{"compound": "LiKP2O6", "space_group": "C2/c, monoclinic", "method": "DFT (r2SCAN)", "nearest-neighbour bond length d(P–O) [Å]": 1.48, "nearest-neighbour bond length d(Li–O) [Å]": 1.89, "nearest-neighbour bond length d(K–O) [Å]": 2.70}
{"compound": "BiAgSe2", "space_group": "P-3m1, trigonal", "method": "r2SCAN+rVV10 shifted to the HSE06 gap", "calculated blueshift of the absorption onset from the bandgap [eV]": 0.55, "direct absorption onset at α = 10 μm⁻¹ [eV]": 1.76, "α_dir(589 nm) [per μm]": 49, "ideal solar cell efficiency η (thickness L = 0.5 μm, direct absorption) [%]": 16.4}
{"compound": "CaCrNpO6", "space_group": "P-31c", "method": "r2SCAN+U", "O 2p electron count per atom (filled states)": 4.7, "VBM-referenced center of mass of the occupied O 2p partial DOS [eV]": -3.37}
{"compound": "Ag5SbS6", "space_group": "C2/m, monoclinic", "method": "DFT (r2SCAN)", "electronic density of states at the Fermi level N(E_F) [per eV per atom]": 0.44}